First-principles data

Zr6PtBi2 (P-62m), (11-20) surface; r2SCAN; surface energy 1.45 J/m^2
orthorhombic Ca₄Ag₃Zn(103) slab (Pmm2, #25); r2SCAN; surface energy 0.68 J/m^2
triclinic Hg₇AuIn₃₂Se₂₄(101̄) slab (P1, #1); r²SCAN+rVV10 (remark: perhaps lowered by a distortion); surface energy 0.46 J/m^2
tetragonal PdZn₄(121) slab (I4/m, #87); r2SCAN; surface energy 0.99 J/m^2
Na4OI2 (I4/mmm), (001) surface; r2SCAN; surface energy 0.11 J/m^2
ZrV3O9 (Cc), (10-1) surface; r²SCAN+U; surface energy 0.63 J/m^2
orthorhombic Sc₅Rh₂Ga₄(110) slab (Pbam, #55); r2SCAN; surface energy 1.54 J/m^2
tetragonal YTiP(001) slab (P4/nmm, #129); r²SCAN+rVV10; surface energy 1.17 J/m^2
orthorhombic Ag₄Bi₂O₅(102) slab (Pnna, #52); r2SCAN; surface energy 0.42 J/m^2
Y2Ti2Co15 (R-3m), (11-23) surface; r2SCAN; surface energy 2.10 J/m^2
CsInF3 (Fm-3m), (111) surface; r2SCAN (remark: perhaps lowered by a distortion); surface energy 0.38 J/m^2
tetragonal ScZr₂Sb(111) slab (P4₂/mmc, #131); r2SCAN; surface energy 1.29 J/m^2
WFe2 (P63/mmc), (20-21) surface; r2SCAN; surface energy 2.97 J/m^2
monoclinic MnAlCl₆(111) slab (C2, #5); r²SCAN+rVV10; surface energy 0.19 J/m^2
η-TiNi3 (P63/mmc), (10-10) surface, no spin; r2SCAN; surface energy 2.65 J/m^2
orthorhombic Cu₃TaTe₂S₂(310) slab (Cmm2, #35); r2SCAN; surface energy 0.56 J/m^2
rhombohedral Lu₂Rh₃Ge(011̄5) slab (R3̄m, #166); r2SCAN; surface energy 1.81 J/m^2
monoclinic HoRuSi₂(111) slab (P2₁/m, #11); r2SCAN; surface energy 1.49 J/m^2
tetragonal Nb₂Si(110) slab (I4/mcm, #140); r2SCAN; surface energy 2.78 J/m^2
monoclinic Ta₄Pd₃Te₁₆(401) slab (C2/m, #12); r²SCAN+rVV10; surface energy 0.26 J/m^2
monoclinic CaAgZn(201̄) slab (C2/m, #12); r²SCAN+rVV10; surface energy 0.84 J/m^2
tetragonal Ag₃AsS₄(103) slab (I4̄2m, #121); r2SCAN (remark: perhaps lowered by a distortion); surface energy 0.35 J/m^2
cubic MnIr₇(331) slab (Fm3̄m, #225); r2SCAN; surface energy 2.80 J/m^2
tetragonal YCo₂Ge₂(103) slab (I4/mmm, #139); r2SCAN; surface energy 1.29 J/m^2
hexagonal YPd₆Ga₄(112̄1) slab (P6̄m2, #187); r2SCAN; surface energy 1.41 J/m^2
rhombohedral Ba₃Ru₂O₉(011̄8) slab (R3̄m, #166); r2SCAN; surface energy 0.50 J/m^2
A-site-ordered perovskite SrCu₃Sn₄O₁₂(110) slab; r2SCAN; surface energy 1.54 J/m^2
trigonal SrMg₂Sb₂(0001) slab (P3̄m1, #164); r²SCAN+rVV10; surface energy 0.66 J/m^2
orthorhombic Nb₃GaSi(210) slab (Cmmm, #65); r2SCAN; surface energy 2.49 J/m^2
monoclinic BaLaTe₄(101̄) slab (C2/m, #12); r2SCAN; surface energy 0.33 J/m^2
tetragonal Ca₄Ga₂N(101) slab (I4₁/amd, #141); r2SCAN; surface energy 0.76 J/m^2
Y3Au4Al7 (Immm), (100) surface; r2SCAN; surface energy 1.36 J/m^2